Computed values

C_Si near the 4H-SiC(11-20)/SiO$_{2}$ interface, 0.6 Å from interface 2 in a-SiO$_{2}$, coordinated by 1 C and 3 O by HSE06 (remark: one site in one model; a metastable level; this method missed its lab check; includes rebonding) => mass-weighted displacement ΔQ between charge states +2 and +1 9.7 amu^½ Å
ordered Hf$_{0.5}$Zr$_{0.5}$O$_{2}$ (Pc, monoclinic), N interstitial (N$_{\mathrm{i}}$), μ$_{tot}$(q = +1) = 0 μB, μ$_{tot}$(q = 0) = 1 μB by HISS => mass-weighted displacement ΔQ between charge states +1 and 0 4.93 amu^½ Å, max. atomic displacement, +1/0 0.65 Å
ferroelectric orthorhombic hafnium oxide, C on the O site (CO), O site with 4 Hf ligands, mean bond length 2.18 Å, net spin moment 0 μB when the charge is +2 and 1 μB when it is +1, metastable geometry at charge +2 by DD-r2SCAN => mass-weighted displacement ΔQ between charge states +2 and +1 3.47 amu^½ Å, max. atomic displacement, +2/+1 0.28 Å
germanium, complex of P at a substitutional site and As at a substitutional site (PGe–AsGe), μ$_{tot}$(q = +2) = 0 μB, μ$_{tot}$(q = +1) = 1 μB by HSE06 (remark: the pair isn't bound at some charges) => mass-weighted displacement ΔQ between charge states +2 and +1 3.11 amu^½ Å, max. atomic displacement, +2/+1 0.21 Å
tetragonal strontium titanate, vacant Ti site (VTi), μ$_{tot}$(q = -3) = 1 μB, μ$_{tot}$(q = -4) = 0 μB by HISS (remark: one charge is never the lowest (negative U); depends on the cell's size; may include a distortion of the host itself) => mass-weighted displacement ΔQ between charge states -3 and -4 3.57 amu^½ Å, max. atomic displacement, -3/-4 0.27 Å
4H-silicon carbide (P6$_{3}$mc, hexagonal), complex of the H interstitial and vanadium on the Si site, at a cubic (k) Si lattice site, total spin moment 0 μB in the +2 charge state and 1 μB in the +1 charge state by HISS => mass-weighted displacement ΔQ between charge states +2 and +1 1.29 amu^½ Å, max. atomic displacement, +2/+1 0.20 Å
magnesium oxide, Os on the Mg site (OsMg), μ$_{tot}$(q = +3) = 3 μB, μ$_{tot}$(q = +2) = 2 μB by r2SCAN => mass-weighted displacement ΔQ between charge states +3 and +2 1.01 amu^½ Å, max. atomic displacement, +3/+2 0.09 Å
rutile titanium dioxide (P4$_{2}$/mnm, tetragonal), Tc on the Ti site (TcTi), μ$_{tot}$(q = -1) = 2 μB, μ$_{tot}$(q = -2) = 3 μB by DD-r2SCAN (remark: depends on the cell's size) => mass-weighted displacement ΔQ between charge states -1 and -2 1.88 amu^½ Å, max. atomic displacement, -1/-2 0.09 Å